Relaxed structures from a DFT study of the reaction Ni(dmap)2* → Ni(CH3N(CH3)CH2C(CH3)O)(dmap)* + H* on Al/Ni-terminated NiAl(110) precovered with 1.2 dmap per nm²

They can include metastable forms and reference structures, such as a clean host or a free molecule. Learned potentials proposed many of the starting structures, and made any amorphous part.

A slab (Al56C10H24N2Ni56O2), relaxed in rev-vdW-DF2 with the first 56 atoms held:
150
Lattice="14.112 0 0 -4.704 11.6418 0 0 0 25" pbc="T T F"
Ni 0 0 6
Ni 7.056 0 6
Al 4.704 0.832 6
Al 11.76 0.832 6
Ni 2.352 1.663 6
Ni 9.408 1.663 6
Al 0 2.495 6
Al 7.056 2.495 6
Ni 4.704 3.326 6
Ni 11.76 3.326 6
Al 2.352 4.158 6
Al 9.408 4.158 6
Ni 0 4.989 6
Ni 7.056 4.989 6
Al -2.352 5.821 6
Al 4.704 5.821 6
Ni 2.352 6.652 6
Ni 9.408 6.652 6
Al 0 7.484 6
Al 7.056 7.484 6
Ni -2.352 8.316 6
Ni 4.704 8.316 6
Al 2.352 9.147 6
Al 9.408 9.147 6
Ni 0 9.979 6
Ni 7.056 9.979 6
Al -2.352 10.81 6
Al 4.704 10.81 6
Ni 3.528 0 8.037
Ni 10.584 0 8.037
Al 1.176 0.832 8.037
Al 8.232 0.832 8.037
Ni 5.88 1.663 8.037
Ni 12.936 1.663 8.037
Al 3.528 2.495 8.037
Al 10.584 2.495 8.037
Ni 1.176 3.326 8.037
Ni 8.232 3.326 8.037
Al -1.176 4.158 8.037
Al 5.88 4.158 8.037
Ni 3.528 4.989 8.037
Ni 10.584 4.989 8.037
Al 1.176 5.821 8.037
Al 8.232 5.821 8.037
Ni -1.176 6.652 8.037
Ni 5.88 6.652 8.037
Al 3.528 7.484 8.037
Al 10.584 7.484 8.037
Ni 1.176 8.316 8.037
Ni 8.232 8.316 8.037
Al -1.176 9.147 8.037
Al 5.88 9.147 8.037
Ni -3.528 9.979 8.037
Ni 3.528 9.979 8.037
Al 1.176 10.81 8.037
Al 8.232 10.81 8.037
Ni 0 0.017 10.02
Al 11.742 0.828 10.03
Ni 9.394 1.664 10.035
Ni 4.698 3.327 10.018
Al 4.689 5.817 10.041
Ni 2.329 6.651 10.045
Al 0.005 7.499 10.048
Ni -2.341 8.331 10.025
Al 2.351 9.151 10.046
Ni 0.002 9.995 10.035
Ni 7.041 0.001 10.05
Al 4.693 0.842 10.068
Ni 2.342 1.681 10.05
Al 0.002 2.52 10.094
Al 7.045 2.496 10.058
Ni 11.78 3.34 10.081
Al 2.345 4.166 10.079
Al 9.396 4.153 10.052
Ni 0.006 5.01 10.15
Ni 7.061 5.013 10.083
Al 11.746 5.848 10.053
Ni 9.372 6.648 10.092
Al 7.053 7.49 10.089
Ni 4.72 8.322 10.081
Al 9.421 9.157 10.063
Ni 7.046 9.963 10.102
Al -2.35 10.823 10.065
Al 4.684 10.827 10.06
Ni 12.85 1.605 11.936
Ni 3.527 0.018 11.999
Ni 10.575 0.032 11.982
Ni 5.876 1.664 11.996
Ni 1.272 3.334 12.034
Ni 8.207 3.324 11.978
Ni 3.507 5.022 11.984
Ni 10.529 5.004 11.964
Ni 5.812 6.56 11.968
Ni -1.147 6.712 11.96
Ni 8.345 8.328 11.995
Ni 1.152 8.363 11.965
Ni -3.514 10 12
Ni 3.475 9.997 11.99
Al 1.185 0.812 12.139
Al 5.844 4.132 12.133
Al 3.481 7.504 12.124
Al 8.259 10.847 12.141
Al 8.223 0.838 12.199
Al 3.55 2.507 12.191
Al 10.531 2.511 12.163
Al -1.286 4.269 12.189
Al 10.628 7.496 12.161
Al -1.186 9.178 12.188
Al 5.777 9.263 12.182
Al 1.153 10.834 12.201
Al 8.22 5.776 12.399
Al 1.189 5.9 12.435
O 6.632 8.165 13.374
O -0.252 3.579 13.509
N 1.176 5.855 14.731
N 8.079 5.933 14.687
H 2.494 4.189 14.837
H 9.472 4.353 14.847
H 6.015 5.429 14.783
H 0.249 7.756 14.848
H 2.024 7.8 14.803
H 8.825 7.893 14.797
C 6.695 8.079 14.802
C -0.187 3.72 14.922
H 7.14 4.056 14.899
H -0.908 5.744 14.908
H 3.276 5.774 14.875
H 10.194 5.98 14.852
H 5.795 7.527 15.136
H 5.807 10.028 15.141
H 7.589 10.031 15.143
C 6.974 5.099 15.206
C 2.406 5.207 15.235
C 9.348 5.38 15.216
C 1.159 7.257 15.208
C 7.961 7.328 15.191
H 12.544 2.094 15.255
H 0.691 3.143 15.264
H 11.782 3.702 15.267
C -0.031 5.191 15.289
C 6.697 9.46 15.448
C 12.676 3.137 15.574
H 2.402 5.188 16.341
H 6.938 5.157 16.311
H 9.33 5.388 16.322
H 1.19 7.279 16.313
H 8.034 7.307 16.297
H -0.009 5.292 16.394
H 6.694 9.37 16.545
H 12.757 3.167 16.671
